Computed values

formula & case & functional & remark & result \\
\hline
clean (100) surface of MnO & reaction Mn* + Hacac(g) → Mn(acac)* + H* (on O) at a top Mn atom (originally bonded to 5 O), 1.35 nm² cell & ωB97M-V//r2SCAN+rVV10 & not checked against measurements & reaction energy for uptake of the ligand -1.40 eV \\
the gas-phase dissociative electron attachment e⁻ + ZrCl2Br → ZrCl2⁻ + Br & - & ωB97M-V//ωB97X-D3(BJ) & not checked against measurements & thermochemical reaction threshold ΔE(0 K) 2.96 eV \\